Computed values

glassy WO₃, reaction W-O + HCl → W-Cl + H-O of one molecule with one W-O bond, representative 1.69 Å W–O bond, attacked W with 5 O neighbours, leaving O with 1 W neighbours by transition-state theory on r²SCAN+rVV10 (remark: not checked against measurements; a learned potential made the glass; its cells are open ones, with large voids; the attacked bond doesn't fully break; no tunnelling or back reaction) -> pre-exponential factor including the ZPE term at 25 °C (log10 of the value in s⁻¹) 13.3, pre-exponential factor including the ZPE term at 400 °C (log10 of the value in s⁻¹) 12.7, pre-exponential factor including the ZPE term at 900 °C (log10 of the value in s⁻¹) 12.5
glassy HfSiO₄, reaction Hf-O + CH3OH → Hf-OCH3 + H-O of one molecule with one Hf-O bond, one typical site: 2.19 Å bond, attacked Hf with 7 O neighbors, leaving O with 1 Si and 2 Hf neighbors, angles to the bond 87° and 136° by transition-state theory on r²SCAN+rVV10 (remark: not checked against measurements; a learned potential made the glass; other bonds change too; includes the molecule's move from another atom, where it may react more easily; the attacked bond doesn't fully break; no tunnelling or back reaction) -> pre-exponential factor including the ZPE term at 25 °C (log10 of the value in s⁻¹) 13.9, pre-exponential factor including the ZPE term at 400 °C (log10 of the value in s⁻¹) 12.8, pre-exponential factor including the ZPE term at 900 °C (log10 of the value in s⁻¹) 12.5
phosphosilicate glass with one P to eight Si (modelled as Si32P4O74), reaction P=O + H2 → P(H)-OH of one molecule with one P=O bond, at one 1.45 Å bond picked as typical, with the attacked P bonded to O at 1.45, O at 1.57, O at 1.57 and O at 1.58 Å, and the double bond's O to 1 P by transition-state theory on r²SCAN+rVV10 (remark: not checked against measurements; the glass is a bond-switching model; no tunnelling or back reaction) -> pre-exponential factor including the ZPE term at 25 °C (log10 of the value in s⁻¹) 9.1, log10 of the rate constant in s⁻¹ from the pre-reaction complex at 400 °C -8.5, base-10 logarithm of the per-bond reaction rate in s⁻¹ under equilibrium with the gas phase (p = 1 bar, T = 400 °C) -10.7, pre-exponential factor including the ZPE term at 400 °C (log10 of the value in s⁻¹) 9.1, log10 of the rate constant in s⁻¹ from the pre-reaction complex at 900 °C -1.1, base-10 logarithm of the per-bond reaction rate in s⁻¹ under equilibrium with the gas phase (p = 1 bar, T = 900 °C) -3.4
low-k organosilicate glass (SiCOH) with a 1:1 CH3:Si ratio (Si₂₂C₂₂O₃₃H₆₆ supercell), reaction Si-O + CH3OH → Si-OCH3 + H-O of one molecule with one Si-O bond, at a typical Si–O–Si linkage of 130°, breaking bond 1.63 Å, target Si bonded to 3 O and 1 C, leaving O to 2 Si by transition-state theory on r²SCAN+rVV10 (remark: not checked against measurements; the glass is a bond-switching model; no tunnelling or back reaction) -> pre-exponential factor including the ZPE term at 25 °C (log10 of the value in s⁻¹) 13.6, log10 of the rate constant in s⁻¹ from the pre-reaction complex at 400 °C -1.4, base-10 logarithm of the per-bond reaction rate in s⁻¹ under equilibrium with the gas phase (p = 1 bar, T = 400 °C) -6.3, pre-exponential factor including the ZPE term at 400 °C (log10 of the value in s⁻¹) 12.8, log10 of the rate constant in s⁻¹ from the pre-reaction complex at 900 °C 4.4, base-10 logarithm of the per-bond reaction rate in s⁻¹ under equilibrium with the gas phase (p = 1 bar, T = 900 °C) -1.6
glassy As₂Se₃, reaction Se-Se + HCl → Se-Cl + H-Se of one molecule with one Se-Se bond, typical homopolar bond of 2.35 Å, target Se with 1 Se and 1 As neighbours, departing Se with 1 Se and 1 As neighbours, making 103° with the bond by transition-state theory on r²SCAN+rVV10 (remark: not checked against measurements; a learned potential made the glass; other bonds change too; rough, as the saddle's unstable mode wasn't resolved; no tunnelling or back reaction) -> pre-exponential factor including the ZPE term at 25 °C (log10 of the value in s⁻¹) 12.7, log10 of the rate constant in s⁻¹ from the pre-reaction complex at 400 °C 1.1, base-10 logarithm of the per-bond reaction rate in s⁻¹ under equilibrium with the gas phase (p = 1 bar, T = 400 °C) -4.9, pre-exponential factor including the ZPE term at 400 °C (log10 of the value in s⁻¹) 12.8, log10 of the rate constant in s⁻¹ from the pre-reaction complex at 900 °C 6.2, base-10 logarithm of the per-bond reaction rate in s⁻¹ under equilibrium with the gas phase (p = 1 bar, T = 900 °C) -0.2
glassy CaMgSi₂O₆, reaction Si-O + NH3 → Si-NH2 + H-O of one molecule with one Si-O bond, at one 1.62 Å bond picked for a low transition state, with the attacked Si bonded to 4 O, and the leaving O to 1 Si, 2 Mg and 1 Ca at angles of 77°, 96° and 147° to the bond by transition-state theory on r²SCAN+rVV10 (remark: not checked against measurements; a learned potential made the glass; other bonds change too; the highest of 3 saddles; includes the molecule's move from another atom, where it may react more easily; rough, as the saddle's unstable mode wasn't resolved; the attacked bond doesn't fully break; no tunnelling or back reaction) -> pre-exponential factor including the ZPE term at 25 °C (log10 of the value in s⁻¹) 14.3, pre-exponential factor including the ZPE term at 400 °C (log10 of the value in s⁻¹) 13.5, pre-exponential factor including the ZPE term at 900 °C (log10 of the value in s⁻¹) 13.4
amorphous TeO2, reaction Te-O + H2O → Te-OH + H-O of one molecule with one Te-O bond, at one 2.02 Å bond picked as typical, with the attacked Te bonded to 4 O, and the leaving O to 2 Te at an angle of 119° to the bond by transition-state theory on r²SCAN+rVV10 (remark: not checked against measurements; a learned potential made the glass; the attacked bond doesn't fully break; no tunnelling or back reaction) -> pre-exponential factor including the ZPE term at 900 °C (log10 of the value in s⁻¹) 13.6
amorphous SiO₂ (densified), reaction Si-O + H2 → Si-H + H-O of one molecule with one Si-O bond, site selected as typical, Si–O distance 1.63 Å, first shell of 4 O for the attacked Si and 2 Si for the leaving O, Si–O–Si = 131° by transition-state theory on r²SCAN+rVV10 (remark: not checked against measurements; the glass is a bond-switching model; a higher saddle may lie on the way; no tunnelling or back reaction) -> pre-exponential factor including the ZPE term at 900 °C (log10 of the value in s⁻¹) 11.8
amorphous GeSe2, reaction Se-Se + CH3OH → Se-OCH3 + H-Se of one molecule with one Se-Se bond, at one 2.38 Å bond picked for a low transition state, with the attacked Se bonded to 1 Ge and 1 Se, and the leaving Se to 1 Ge and 1 Se at an angle of 96° to the bond by transition-state theory on r²SCAN+rVV10 (remark: not checked against measurements; a learned potential made the glass; a higher saddle may lie on the way; no tunnelling or back reaction) -> pre-exponential factor including the ZPE term at 25 °C (log10 of the value in s⁻¹) 14.2, log10 of the rate constant in s⁻¹ from the pre-reaction complex at 400 °C -2.4, pre-exponential factor including the ZPE term at 400 °C (log10 of the value in s⁻¹) 12.8, log10 of the rate constant in s⁻¹ from the pre-reaction complex at 900 °C 3.7, pre-exponential factor including the ZPE term at 900 °C (log10 of the value in s⁻¹) 12.4
amorphous ZnSnO3, reaction Zn-O + H2O → Zn-OH + H-O of one molecule with one Zn-O bond, at one 2.06 Å bond picked as typical, with the attacked Zn bonded to 4 O, and the leaving O to 3 Zn and 1 Sn at angles of 86°, 109° and 118° to the bond by transition-state theory on r²SCAN+rVV10 (remark: not checked against measurements; a learned potential made the glass; other bonds change too; includes the molecule's move from another atom, where it may react more easily; no tunnelling or back reaction) -> pre-exponential factor including the ZPE term at 25 °C (log10 of the value in s⁻¹) 12.7, pre-exponential factor including the ZPE term at 400 °C (log10 of the value in s⁻¹) 13.0, pre-exponential factor including the ZPE term at 900 °C (log10 of the value in s⁻¹) 13.1
glassy InGaZnO₄, reaction Ga-O + CH3OH → Ga-OCH3 + H-O of one molecule with one Ga-O bond, at one 1.91 Å bond between the attacked Ga (bonded to 5 O) and the leaving O (bonded to 2 Ga and 1 In, at 104° and 105° to the bond), selected for its low transition state by transition-state theory on r²SCAN+rVV10 (remark: not checked against measurements; a learned potential made the glass; other bonds change too; includes the molecule's move from another atom, where it may react more easily; rough, as the saddle's unstable mode wasn't resolved; no tunnelling or back reaction) -> pre-exponential factor including the ZPE term at 25 °C (log10 of the value in s⁻¹) 14.0, pre-exponential factor including the ZPE term at 400 °C (log10 of the value in s⁻¹) 13.3, pre-exponential factor including the ZPE term at 900 °C (log10 of the value in s⁻¹) 13.1
amorphous GeS2, reaction Ge-S + H2S → Ge-SH + H-S of one molecule with one Ge-S bond, at one 2.26 Å bond picked as typical, with the attacked Ge bonded to 4 S, and the leaving S to 2 Ge at an angle of 82° to the bond by transition-state theory on r²SCAN+rVV10 (remark: not checked against measurements; a learned potential made the glass; no tunnelling or back reaction) -> pre-exponential factor including the ZPE term at 25 °C (log10 of the value in s⁻¹) 13.4, log10 of the rate constant in s⁻¹ from the pre-reaction complex at 400 °C 9.3, base-10 logarithm of the per-bond reaction rate in s⁻¹ under equilibrium with the gas phase (p = 1 bar, T = 400 °C) -4.9, pre-exponential factor including the ZPE term at 400 °C (log10 of the value in s⁻¹) 12.8, log10 of the rate constant in s⁻¹ from the pre-reaction complex at 900 °C 10.6, base-10 logarithm of the per-bond reaction rate in s⁻¹ under equilibrium with the gas phase (p = 1 bar, T = 900 °C) -0.7
hydrogenated amorphous silicon, with 10% H (modelled as H12Si108), reaction Si-Si + CH3OH → Si-OCH3 + H-Si of one molecule with one Si-Si bond, at one 2.47 Å bond picked for a low transition state, with the attacked Si bonded to 4 Si, and the leaving Si to 4 Si at angles of 102°, 104° and 135° to the bond by transition-state theory on r²SCAN+rVV10 (remark: not checked against measurements; a learned potential made the glass; other bonds change too; the highest of 3 saddles; includes the molecule's move from another atom, where it may react more easily; no tunnelling or back reaction) -> pre-exponential factor including the ZPE term at 25 °C (log10 of the value in s⁻¹) 16.4, log10 of the rate constant in s⁻¹ from the pre-reaction complex at 400 °C 7.4, pre-exponential factor including the ZPE term at 400 °C (log10 of the value in s⁻¹) 14.6, log10 of the rate constant in s⁻¹ from the pre-reaction complex at 900 °C 10.0, pre-exponential factor including the ZPE term at 900 °C (log10 of the value in s⁻¹) 14.1
fluorosilicate glass (SiOF) with 7% F (modelled as Si36F8O68), reaction Si-O + H2S → Si-SH + H-O of one molecule with one Si-O bond, at one 1.63 Å bond picked for a low transition state, with the attacked Si bonded to 4 O, and the leaving O to 2 Si at an angle of 132° to the bond by transition-state theory on r²SCAN+rVV10 (remark: not checked against measurements; the glass is a bond-switching model; the highest of 2 saddles; rough, as the saddle's unstable mode wasn't resolved; no tunnelling or back reaction) -> pre-exponential factor including the ZPE term at 900 °C (log10 of the value in s⁻¹) 10.7